Calculated properties

With r²SCAN, we obtain for ScIn₂ (space group Pnma, orthorhombic) a formation energy of -0.41 eV per atom.

With r2SCAN+U+rVV10, we obtain for CsFe₂PdBr₈ (space group P1, triclinic) a formation energy of -0.82 eV per atom.

With r²SCAN, we obtain for Ti₈MnGa₂ (space group Immm, orthorhombic) a formation energy of -0.24 eV per atom.

With r2SCAN+rVV10, we obtain for MgHgSe₂ (space group Pna2₁, orthorhombic) a formation energy of -0.83 eV per atom.

Calculations on MnAuTe4 (space group C2/m) with r2SCAN+rVV10 yield a formation energy of -0.21 eV per atom.

Calculations on Hf₂TiNi₃PdAs₄ (space group Pm, monoclinic) with r²SCAN yield a formation energy of -0.78 eV per atom.

Calculations on BaZrN₂ (space group I-42d, tetragonal) with r²SCAN yield a formation energy of -1.45 eV per atom.

Calculations on BaSb (space group P-6m2) with r2SCAN+rVV10 yield a formation energy of -1.20 eV per atom.

With r²SCAN, we obtain for Ca₈Cu₂Ga (space group Cm, monoclinic) a formation energy of -0.06 eV per atom.

With r2SCAN+rVV10, we obtain for RbNpCl4 (space group C2/c) a formation energy of -2.37 eV per atom.

Calculations on LaZnGa₄ (space group Cmcm, orthorhombic) with r²SCAN yield a formation energy of -0.39 eV per atom.

With r²SCAN, we obtain for Sr₂NiAu (space group Amm2, orthorhombic) a formation energy of -0.36 eV per atom.

With r2SCAN+rVV10, we obtain for TlCaI₃ (space group Cmcm, orthorhombic) a formation energy of -1.41 eV per atom.

Calculations on NbNiPd₆ (space group Fmmm, orthorhombic) with r²SCAN yield a formation energy of -0.23 eV per atom.

With r2SCAN+rVV10, we obtain for Cs₃Tl₃HgBr₈ (space group R-3m, rhombohedral) a formation energy of -1.26 eV per atom.

With r²SCAN, we obtain for Zr₃Ni₄As₄ (space group I-42m, tetragonal) a formation energy of -0.82 eV per atom.

With r²SCAN, we obtain for MgAg2Bi (space group P4/mmm) a formation energy of -0.03 eV per atom.

Calculations on BaGeS3 (space group C2/m) with r2SCAN+rVV10 yield a formation energy of -1.32 eV per atom.

Calculations on HfNi₅Pt₆ (space group Cmmm, orthorhombic) with r²SCAN yield a formation energy of -0.39 eV per atom.

Calculations on La₅YAg₆ (space group Cmmm, orthorhombic) with r²SCAN yield a formation energy of -0.27 eV per atom.

Calculations on Sc₂CrIr₅B₂ (space group P4/mbm, tetragonal) with r²SCAN yield a formation energy of -0.79 eV per atom.

Calculations on Mn₂PdAu₅ (space group Pbam, orthorhombic) with r²SCAN yield a formation energy of -0.27 eV per atom.

With r²SCAN, we obtain for K₂Np₃TiO₁₂ (space group R-3m, rhombohedral) a formation energy of -2.91 eV per atom.

With r²SCAN, we obtain for K₂UAs₂O₉ (space group Pmmn, orthorhombic) a formation energy of -2.17 eV per atom.

With r2SCAN+rVV10, we obtain for C₂₀H₁₀N₄O₂ (space group P-1, triclinic) a formation energy of -0.03 eV per atom.

Calculations on KZnSbTe3 (space group P21/m) with r2SCAN+rVV10 yield a formation energy of -0.57 eV per atom.

With r2SCAN+rVV10, we obtain for C₄H₅EuN₂O₇S (space group P2₁/c, monoclinic) a formation energy of -1.11 eV per atom.

Calculations on BaZn₃Al₄ (space group P4/mmm, tetragonal) with r²SCAN yield a formation energy of -0.18 eV per atom.

With r²SCAN, we obtain for Mg₃Co₃Si₈ (space group F-43m, cubic) a formation energy of -0.23 eV per atom.

Calculations on Fe14GaSi (space group P4/mmm) with r²SCAN yield a formation energy of -0.04 eV per atom.

With r2SCAN+rVV10, we obtain for C₅H₅N₃O₄ (space group P2₁/c, monoclinic) a formation energy of -0.36 eV per atom.

Calculations on Li6FeBr8 (space group I4/mmm) with r2SCAN+U yield a formation energy of -1.56 eV per atom.